Computed values

* IrPt$_{3}$Sb$_{4}$ (space group P$\bar{3}$m1, no. 164), (11$\bar{2}$0) surface plane: DFT-r2SCAN work function 4.77 eV
* As$_{7}$Cd$_{12}$Te$_{2}$ (space group C2/m, no. 12), (112) surface plane: DFT-r2SCAN work function 4.96 eV
* AlCuLi (space group P$\bar{3}$m1, no. 164), (10$\bar{1}$0) surface plane: DFT-r2SCAN work function 3.18 eV
* Al$_{2}$SiTi (space group Pmma, no. 51), (001) surface plane: DFT-r2SCAN work function 3.82 eV
* Ga$_{3}$Zr (space group I4/mmm, no. 139), (213) surface plane: DFT-r2SCAN work function 3.97 eV
* PTa$_{3}$ (space group I$\bar{4}$2m, no. 121), (001) surface plane: r²SCAN+rVV10 work function 3.63 eV
* BaLaRu$_{2}$SSnZr$_{3}$ (space group P4/nmm, no. 129), (001) surface plane: DFT-r2SCAN work function 1.43 eV
* Al$_{2}$FeOs$_{2}$Sc (space group P$\bar{3}$m1, no. 164), (11$\bar{2}$0) surface plane: DFT-r2SCAN work function 4.17 eV